Simulation summary

SrAl2SnSi in P3m1, #156 was studied in r2SCAN, where its average Bader volume per Sr atom equals 20.4 Å^3, its average Bader volume per Al atom equals 11.2 Å^3, its average Bader volume per Sn atom equals 43.9 Å^3 and its average Bader volume per Si atom equals 39.6 Å^3. Within r2SCAN, TbAgSn in P63mc, #186 is found to have an average Bader volume per Tb atom of 18.6 Å^3, an average Bader volume per Ag atom of 23.6 Å^3 and an average Bader volume per Sn atom of 29.2 Å^3. Zr4TiGa3 in Pmm2, #25 was studied in r2SCAN, where its average Bader volume per Zr atom equals 17.7 Å^3, its average Bader volume per Ti atom equals 18.4 Å^3 and its average Bader volume per Ga atom equals 22.6 Å^3. PbTaS2 in P63/mmc, #194 was studied in r2SCAN, where its average Bader volume per Pb atom equals 29.5 Å^3, its average Bader volume per Ta atom equals 13.2 Å^3 and its average Bader volume per S atom equals 22.5 Å^3. Gd2YNiPt2Sn3 in Amm2 was studied in r2SCAN, where its average Bader volume per Gd atom equals 17.1 Å^3, its average Bader volume per Y atom equals 15.1 Å^3, its average Bader volume per Ni atom equals 16.3 Å^3, its average Bader volume per Pt atom equals 27.4 Å^3 and its average Bader volume per Sn atom equals 23.6 Å^3. Th2RhB10 in Pbam was studied in r2SCAN, where its average Bader volume per Th atom equals 19.5 Å^3, its average Bader volume per Rh atom equals 15.5 Å^3 and its average Bader volume per B atom equals 8.3 Å^3. Within r2SCAN, La2NiPt3Sn4 in P-4m2, #115 is found to have an average Bader volume per La atom of 22.9 Å^3, an average Bader volume per Ni atom of 17.0 Å^3, an average Bader volume per Pt atom of 26.0 Å^3 and an average Bader volume per Sn atom of 20.5 Å^3. L11 PdAg in R-3m was studied in r2SCAN, where its average Bader volume per Pd atom equals 16.3 Å^3 and its average Bader volume per Ag atom equals 15.6 Å^3. ordered Ba0.5Ca0.5RhN in P-4m2, #115 was studied in r2SCAN, where its average Bader volume per Ba atom equals 24.8 Å^3, its average Bader volume per Ca atom equals 12.4 Å^3, its average Bader volume per Rh atom equals 23.6 Å^3 and its average Bader volume per N atom equals 12.8 Å^3. Within r2SCAN, NH4CsF2 in Pnma, #62 is found to have an average Bader volume per Cs atom of 36.3 Å^3, an average Bader volume per N atom of 17.4 Å^3, an average Bader volume per H atom of 2.3 Å^3 and an average Bader volume per F atom of 17.8 Å^3. Within r2SCAN, ordered K1.5Li0.5PbSn in Cmcm, #63 is found to have an average Bader volume per K atom of 25.6 Å^3, an average Bader volume per Li atom of 4.3 Å^3, an average Bader volume per Pb atom of 52.3 Å^3 and an average Bader volume per Sn atom of 50.3 Å^3. Within r2SCAN, Sc4Hf2C3S3 in C2/c, #15 is found to have an average Bader volume per Sc atom of 9.8 Å^3, an average Bader volume per Hf atom of 12.3 Å^3, an average Bader volume per C atom of 16.8 Å^3 and an average Bader volume per S atom of 22.5 Å^3. Within r2SCAN, LaRh2GeBi in P4/nmm is found to have an average Bader volume per La atom of 22.2 Å^3, an average Bader volume per Rh atom of 20.8 Å^3, an average Bader volume per Ge atom of 16.7 Å^3 and an average Bader volume per Bi atom of 24.6 Å^3. Within r2SCAN+rVV10, HfSeS in P3m1, #156 is found to have an average Bader volume per Hf atom of 12.5 Å^3, an average Bader volume per Se atom of 30.7 Å^3 and an average Bader volume per S atom of 28.1 Å^3. HfO2 in C2/m was studied in r2SCAN, where its average Bader volume per Hf atom equals 10.4 Å^3 and its average Bader volume per O atom equals 16.6 Å^3. Within r2SCAN+rVV10, C10H10N4PtS4 in P-1, #2 is found to have an average Bader volume per Pt atom of 19.1 Å^3, an average Bader volume per C atom of 8.8 Å^3, an average Bader volume per N atom of 17.5 Å^3, an average Bader volume per H atom of 6.6 Å^3 and an average Bader volume per S atom of 24.8 Å^3.